DFT results

Hf1 I6 Li2 (R-3) was studied in r²SCAN+D4, where its volume per atom equals 35 Å3/atom.
Cs1 Na1 Te1 (P4/nmm) was studied in r2SCAN meta-GGA, where its volume per atom equals 41 Å3/atom.
Within r²SCAN+rVV10, Ag2 S2 Sn1 Te1 (Imm2) is found to have a volume per atom of 27 Å3/atom.
Within r2SCAN meta-GGA, Co1 O1 P1 Sc1 (P4/nmm) is found to have a volume per atom of 13 Å3/atom.